{"compound": "GaAlAs₂ (space group P-4m2) in which S replaces 3.12% of the As atoms (6.8×10²⁰ cm⁻³)", "system": "ordered alloy, periodic array of neutral dopants, at the undoped r2SCAN lattice, no spin-orbit coupling", "method": "TASK on r2SCAN geometries", "remark": "not checked against measurements", "E_F − E_C (rigid-band approximation, undoped host at the same electron concentration) [eV]": 0.464, "Fermi-level density of states N(E_F) for the same number of electrons in rigid host bands [per eV per cm³]": 4.3e+21}
{"compound": "InN (P63mc) with Si on 2.78% of the In sites (8.9×10²⁰ cm⁻³)", "system": "periodic array of neutral dopants, at the undoped r2SCAN lattice, no spin-orbit coupling", "method": "HSE06 on r2SCAN geometries", "remark": "not checked against measurements", "Fermi level relative to the conduction band minimum of the undoped host at the same electron concentration with a jellium background [eV]": 1.596}
{"compound": "BP (F-43m) with S on 6.25% of the P sites (2.7×10²¹ cm⁻³)", "system": "periodic array of neutral dopants, at the undoped r2SCAN lattice, no spin-orbit coupling", "method": "TASK on r2SCAN geometries", "remark": "not checked against measurements", "E_F − E_C (rigid-band approximation, undoped host at the same electron concentration) [eV]": 0.496, "Fermi-level density of states N(E_F) for the same number of electrons in rigid host bands [per eV per cm³]": 8.7e+21}
{"compound": "Zn₂SnO₄ (P₄₁₂₂) with In/(In+Zn) = 3.12% (7.7×10²⁰ cm⁻³)", "system": "periodic array of neutral dopants, site beside 6 O, at the undoped r2SCAN lattice, site symmetry 2, no spin-orbit coupling", "method": "LAK on r2SCAN geometries", "remark": "not checked against measurements; another form is close in energy, and other methods may prefer it", "penetration of the Fermi level into the conduction band [eV]": 0.944}
{"compound": "In2O3 (Ia-3) with I on 4.17% of the O sites (1.9×10²¹ cm⁻³)", "system": "periodic array of neutral dopants, at the undoped r2SCAN lattice, no spin-orbit coupling", "method": "LAK on r2SCAN geometries", "remark": "not checked against measurements", "Fermi level relative to the conduction band minimum of the undoped host at the same electron concentration with a jellium background [eV]": 1.660}
{"compound": "crystalline BAs (F-43m) containing 3.12 Te_As impurities per hundred As sites (1.1×10²¹ cm⁻³)", "system": "periodic array of neutral dopants, at the undoped r2SCAN lattice, no spin-orbit coupling", "method": "LAK on r2SCAN geometries", "remark": "not checked against measurements", "penetration of the Fermi level into the conduction band [eV]": 0.284}
{"compound": "InGaZnO4 (R3m) with La on 6.25% of the Zn sites (7.7×10²⁰ cm⁻³)", "system": "crystal with Ga and Zn in separate layers, periodic array of neutral dopants, at the undoped r2SCAN lattice, no spin-orbit coupling", "method": "r²SCAN", "remark": "not checked against measurements", "E_F − E_C (rigid-band approximation, undoped host at the same electron concentration) [eV]": 1.000, "Fermi-level density of states N(E_F) for the same number of electrons in rigid host bands [per eV per cm³]": 1.5e+21}
{"compound": "hexagonal InN (P63mc) in which Sn substitutes for 1.39% of the In (dopant concentration 4.5×10²⁰ cm⁻³)", "system": "periodic array of neutral dopants, at the undoped r2SCAN lattice, no spin-orbit coupling", "method": "r²SCAN", "remark": "not checked against measurements", "Fermi level relative to the conduction band minimum of the undoped host at the same electron concentration with a jellium background [eV]": 1.255}
{"compound": "Ga_Cd-doped wurtzite CdS (P63mc, 6.25% of Cd sites, 1.2×10²¹ cm⁻³)", "system": "periodic array of neutral dopants, at the undoped r2SCAN+rVV10 lattice, no spin-orbit coupling", "method": "r²SCAN", "remark": "not checked against measurements", "E_F − E_C (rigid-band approximation, undoped host at the same electron concentration) [eV]": 1.348, "Fermi-level density of states N(E_F) for the same number of electrons in rigid host bands [per eV per cm³]": 2.3e+21}
{"compound": "InGaZnO₄ (space group R3m) with 1.56% Br substitution on the O sublattice (7.7×10²⁰ cm⁻³)", "system": "crystal with Ga and Zn in separate layers, periodic array of neutral dopants, site beside 1 Ga and 3 Zn, at the undoped r2SCAN lattice, no spin-orbit coupling", "method": "LAK on r2SCAN geometries", "remark": "not checked against measurements", "penetration of the Fermi level into the conduction band [eV]": 0.976}
{"compound": "γ-polytype InSe (R3m) where Cl occupies 2% of the Se sites, dopant density 3.4 × 10²⁰ cm⁻³", "system": "bulk layered crystal, periodic array of neutral dopants, site beside 3 In (in its layer's upper half, along z), at the undoped r2SCAN+rVV10 lattice, no spin-orbit coupling", "method": "TASK on r2SCAN+rVV10 geometries", "remark": "not checked against measurements; the sampled k-points may miss some valleys", "Fermi level relative to the conduction band minimum of the undoped host at the same electron concentration with a jellium background [eV]": 0.628}
{"compound": "Zn₂SnO₄ (P₄₁₂₂) with Zr at 1.5×10²¹ cm⁻³ on 6.25% of Zn sites", "system": "periodic array of neutral dopants, site beside 6 O, at the undoped r2SCAN lattice, site symmetry 2, no spin-orbit coupling", "method": "LAK on r2SCAN geometries", "remark": "not checked against measurements; another form is close in energy, and other methods may prefer it", "E_F − E_C (rigid-band approximation, undoped host at the same electron concentration) [eV]": 1.902, "Fermi-level density of states N(E_F) for the same number of electrons in rigid host bands [per eV per cm³]": 3.5e+21}
{"compound": "chlorine-doped cubic SrTiO₃ (space group Pm-3m), 2.08% O-site substitution, 1.0×10²¹ cm⁻³", "system": "periodic array of neutral dopants, at the undoped r2SCAN lattice, no spin-orbit coupling", "method": "r²SCAN", "remark": "not checked against measurements; forms that distort the whole host were lower", "E_F − E_C (rigid-band approximation, undoped host at the same electron concentration) [eV]": 0.151, "Fermi-level density of states N(E_F) for the same number of electrons in rigid host bands [per eV per cm³]": 1.3e+22}
{"compound": "bulk CdTe (F-43m) in which 6.25% of the tellurium sites are occupied by bromine (impurity density 9.0×10²⁰ cm⁻³)", "system": "periodic array of neutral dopants, at the undoped r2SCAN+rVV10 lattice, no spin-orbit coupling", "method": "LAK on r2SCAN geometries", "remark": "not checked against measurements; the sampled k-points may miss some valleys", "Fermi level relative to the conduction band minimum of the undoped host at the same electron concentration with a jellium background [eV]": 1.094}
{"compound": "α-phase Ga₂O₃ (R-3c) where Si occupies 1.56% of the Ga sites, dopant density 6.5 × 10²⁰ cm⁻³", "system": "periodic array of neutral dopants, at the undoped r2SCAN lattice, no spin-orbit coupling", "method": "r²SCAN", "remark": "not checked against measurements", "penetration of the Fermi level into the conduction band [eV]": 0.882}
{"compound": "rutile GeO2 (P42/mnm) with Sb on 6.25% of the Ge sites (2.2×10²¹ cm⁻³)", "system": "periodic array of neutral dopants, at the undoped r2SCAN lattice, no spin-orbit coupling", "method": "r²SCAN", "remark": "not checked against measurements", "Fermi level relative to the conduction band minimum of the undoped host at the same electron concentration with a jellium background [eV]": 1.572}
{"compound": "bromine-doped cubic ZnS (space group F-43m), 6.25% S-site substitution, 1.6×10²¹ cm⁻³", "system": "periodic array of neutral dopants, at the undoped r2SCAN lattice, no spin-orbit coupling", "method": "r²SCAN", "remark": "not checked against measurements; the Fermi level is uncertain; the sampled k-points may miss some valleys", "penetration of the Fermi level into the conduction band [eV]": 1.163}
{"compound": "hexagonal ZnO (P63mc) in which P substitutes for 1.39% of the Zn (dopant concentration 5.9×10²⁰ cm⁻³)", "system": "periodic array of neutral dopants, at the undoped r2SCAN lattice, site symmetry 3m, no spin-orbit coupling", "method": "TASK on r2SCAN geometries", "remark": "not checked against measurements", "E_F − E_C (rigid-band approximation, undoped host at the same electron concentration) [eV]": 1.400, "Fermi-level density of states N(E_F) for the same number of electrons in rigid host bands [per eV per cm³]": 2.5e+21}
{"compound": "hexagonal ZnO (P63mc) in which I substitutes for 1.39% of the O (dopant concentration 5.9×10²⁰ cm⁻³)", "system": "periodic array of neutral dopants, at the undoped r2SCAN lattice, no spin-orbit coupling", "method": "LAK on r2SCAN geometries", "remark": "not checked against measurements", "penetration of the Fermi level into the conduction band [eV]": 0.832}
{"compound": "cubic SrTiO3 (Pm-3m) with H on 1.23% of the O sites (6.2×10²⁰ cm⁻³)", "system": "periodic array of neutral dopants, at the undoped r2SCAN lattice, no spin-orbit coupling", "method": "TASK on r2SCAN geometries", "remark": "not checked against measurements", "E_F − E_C (rigid-band approximation, undoped host at the same electron concentration) [eV]": 0.102, "Fermi-level density of states N(E_F) for the same number of electrons in rigid host bands [per eV per cm³]": 1e+22}
{"compound": "bulk CdTe (F-43m) in which 6.25% of the cadmium sites are occupied by aluminum (impurity density 9.0×10²⁰ cm⁻³)", "system": "periodic array of neutral dopants, at the undoped r2SCAN+rVV10 lattice, no spin-orbit coupling", "method": "LAK on r2SCAN geometries", "remark": "not checked against measurements; the sampled k-points may miss some valleys", "penetration of the Fermi level into the conduction band [eV]": 1.053}
{"compound": "I-substituted In₂O₃ (Ia-3, 1.04% of O atoms replaced, dopant density 4.8×10²⁰ cm⁻³)", "system": "periodic array of neutral dopants, at the undoped r2SCAN lattice, no spin-orbit coupling", "method": "TASK on r2SCAN geometries", "remark": "not checked against measurements", "penetration of the Fermi level into the conduction band [eV]": 0.758}
{"compound": "substitutionally F-doped MgZnO₂ (Pmc21), F_O on 1.56% of the O sites, 6.6×10²⁰ cm⁻³", "system": "ordered alloy, periodic array of neutral dopants, site beside 2 Mg and 2 Zn, at the undoped r2SCAN lattice, site symmetry m, no spin-orbit coupling", "method": "LAK on r2SCAN geometries", "remark": "not checked against measurements; another form is close in energy, and other methods may prefer it", "Fermi level relative to the conduction band minimum of the undoped host at the same electron concentration with a jellium background [eV]": 0.741}
{"compound": "tantalum-doped cubic SrTiO₃ (space group Pm-3m), 6.25% Ti-site substitution, 1.0×10²¹ cm⁻³", "system": "periodic array of neutral dopants, at the undoped r2SCAN lattice, no spin-orbit coupling", "method": "TASK on r2SCAN geometries", "remark": "not checked against measurements; forms that distort the whole host were lower", "penetration of the Fermi level into the conduction band [eV]": 0.142}